Formula	Case	Method	Remark	lg(k/s⁻¹) for passage over the barrier from the adsorbed state at 300 °C	lg(k/s⁻¹) for passage over the barrier from the adsorbed state at 400 °C
hydroxylated α-cristobalite SiO2(101) (single silanols, 4.9 OH/nm²)	reaction O-WF5* + MeOH → O-WF4(OMe)* + HF (co-reactant's ligand exchange; following O-H* + WF6 → O-WF5* + HF; the grafted W is bonded to one O of the surface), 1.63 nm² cell	transition-state theory on HSE06-D3(BJ)//r2SCAN+rVV10	r2SCAN+rVV10 missed its lab check on barriers	1.4	2.7